First-principles data

With r2SCAN, we obtain for the CuHfTi(001) surface (No. 129) (remark: on the Ti side of (001), nearest to Ti) a H2O dissociation barrier relative to the adsorbed molecule at the r2SCAN level of 0.11 eV and an energy of the H2O dissociation transition state with the r2SCAN functional of -0.664 eV. Calculations on the (102) surface of Cu3SbSe4 (I-42m) with r2SCAN (remark: on (102), O next to Cu, H to Se) yield a H2O dissociation barrier relative to the adsorbed molecule at the r2SCAN level of 1.62 eV, a dissociative adsorption barrier of gas-phase H2O (r2SCAN) of 1.17 eV, an E_ads(dissociated H2O, adjacent fragments, r2SCAN) of 1.00 eV and an energy of the H2O dissociation transition state with the r2SCAN functional of 1.166 eV. Calculations on the BeCu3S4(110) surface (No. 121) with r2SCAN (remark: on the CuBeS2 side of (110), O next to Be, H to S) yield a H2O dissociation barrier relative to the adsorbed molecule at the r2SCAN level of 0.85 eV, an E_ads(dissociated H2O, adjacent fragments, r2SCAN) of -0.45 eV and an energy of the H2O dissociation transition state with the r2SCAN functional of -0.324 eV. With r2SCAN, we obtain for the A15 Nb3Sn(100) surface (remark: on (100), next to Nb) a H2O dissociation barrier relative to the adsorbed molecule at the r2SCAN level of 0.28 eV, an energy of the H2O dissociation transition state with the r2SCAN functional of -0.566 eV and an E_ads(dissociated H2O, adjacent fragments, r2SCAN) of -2.61 eV.